With r²SCAN, we obtain for cubic zinc-blende GaN with 4.17% of the cations substituted by Zn and 2.08% by Ta (stress-free, one quasi-random Ga45Zn2TaN48 cell) (remark: not checked against measurements) an a-axis lattice constant of 4.512 Å.

With DFT-LDA, we obtain for perovskite CaTiO3 with 1 Al for Ti and 1 Ta for Ti in 8 formula units (lowest arrangement found, stress-free, space group P-1, pseudocubic axes a ≤ b ≤ c) (remark: not checked against measurements) an a-axis lattice constant of 3.761 Å, a lattice parameter b of 3.769 Å, a c lattice parameter of 3.772 Å, a cell volume per formula unit of 53.47 Å^3, a mean bridging-anion bond angle between neighbouring octahedra of 153.6 deg and a maximum deviation of the cell angles from 90° of 1.0 deg.